First-principles data

Formula  Space group  System  Functional  Remark  Result
ZrSi5C5Sn  P3m1  -  GGA-PBEsol  -  density of states within about 0.4 eV of the Fermi level 0.212 states/eV per atom
HfZrSi4  Pmma  +1% biaxial strain in the (010) plane  GGA-PBE  -  density of states within about 0.4 eV of the Fermi level 0.255 states/eV per atom; energy relative to the unstrained cell 2.464 meV/atom; mean in-plane stress, positive in tension 2.383 GPa
CuO₂  #227  -  r²SCAN  -  density of states within about 0.4 eV of the Fermi level 0.636 states/eV per atom; spin polarisation near the Fermi level 72.30 %; largest spin moment on one atom 0.346 μB
Sn2S2TeSe  P3m1  -  DFT-LDA  -  density of states within about 0.4 eV of the Fermi level 0.279 states/eV per atom
Al₅BN₃P₃  #8  under 3 GPa  GGA-PBEsol  doubtful  density of states within about 0.4 eV of the Fermi level 0.081 states/eV per atom
YTi₄Cu₃O₁₂  #204  [111] axis strained uniaxially by +1.6%  GGA-PBE  -  density of states within about 0.4 eV of the Fermi level 0.200 states/eV per atom; largest spin moment on one atom 0.425 μB; energy relative to the unstrained cell 1.882 meV/atom; uniaxial stress, positive in tension 3.779 GPa
VSi₂C₂Sn  #156  -  GGA-PBE  -  density of states within about 0.4 eV of the Fermi level 0.453 states/eV per atom; spin polarisation near the Fermi level 6.78 %; largest spin moment on one atom 1.933 μB
Zr2Fe3Ge  P63/mmc  +3% uniaxial strain along [0001]  PW91  -  density of states within about 0.4 eV of the Fermi level 0.643 states/eV per atom; spin polarisation near the Fermi level -5.63 %; largest spin moment on one atom 1.753 μB
Zr₁₀AlGaPb₆  #162  -  LAK  -  density of states within about 0.4 eV of the Fermi level 0.558 states/eV per atom
ZrNbN2  Fd-3m  -  optB86b-vdW  -  density of states within about 0.4 eV of the Fermi level 0.364 states/eV per atom
WMo₃O₈  #65  cell parameters taken from WRu₃O₈  revPBE  -  density of states within about 0.4 eV of the Fermi level 0.532 states/eV per atom
lacunar spinel Mo₄AlS₈  #216  biaxially strained by +1.5% in the (001) plane  DFT-LDA  doubtful: the average over energy may be far from the value at the Fermi level itself, and can even change the other way  density of states within about 0.4 eV of the Fermi level 0.371 states/eV per atom
Sn₅CdO₆  #99  -  optB88-vdW  -  density of states within about 0.4 eV of the Fermi level 0.148 states/eV per atom
TiMo₄Cr₃N₈  #156  -  GGA-PBEsol  -  density of states within about 0.4 eV of the Fermi level 0.538 states/eV per atom
Fe₂ScIn₃S₈  #166  biaxially strained by +0.75% in the (0001) plane  GGA-PBE  -  density of states within about 0.4 eV of the Fermi level 0.389 states/eV per atom; spin polarisation near the Fermi level -97.85 %; largest spin moment on one atom 3.277 μB; energy relative to the unstrained cell 0.907 meV/atom; mean in-plane stress, positive in tension 0.951 GPa
Sr₂Cu₃O₄I₂  #139  -  GGA-PBEsol  doubtful  density of states within about 0.4 eV of the Fermi level 0.315 states/eV per atom; largest spin moment on one atom 0.000 μB; spin polarisation near the Fermi level 11.56 %
Ta₂Nb₂CuAgAl₁₀  #139  -  PW91  doubtful: the average over energy may be far from the value at the Fermi level itself, and can even change the other way  density of states within about 0.4 eV of the Fermi level 0.558 states/eV per atom
Co3Te4  Fd-3m  +2% biaxial strain in the (001) plane  GGA-PBE  -  density of states within about 0.4 eV of the Fermi level 0.686 states/eV per atom; largest spin moment on one atom 0.000 μB; mean in-plane stress, positive in tension 2.383 GPa; spin polarisation near the Fermi level -7.50 %
Al₃Ga₃N₄Sb₂  #156  -  rVV10  -  density of states within about 0.4 eV of the Fermi level 0.187 states/eV per atom
WTiS₄  #74  -  r²SCAN  doubtful: the average over energy may be far from the value at the Fermi level itself, and can even change the other way  density of states within about 0.4 eV of the Fermi level 0.477 states/eV per atom
Zr₈Mo₄CN₃  #164  under 4 GPa  GGA-PBEsol  -  density of states within about 0.4 eV of the Fermi level 0.913 states/eV per atom
A7 Sb  -  initially R3̄m  GGA-PBE  doubtful  density of states within about 0.4 eV of the Fermi level 0.203 states/eV per atom
GaAl₅N₄As₂  #156  (0001) plane strained biaxially by +3%, remaining dimensions unchanged  r²SCAN  -  density of states within about 0.4 eV of the Fermi level 0.082 states/eV per atom
Sr₂MnO₃Cl  #129  without spin polarization  rSCAN  -  density of states within about 0.4 eV of the Fermi level 0.686 states/eV per atom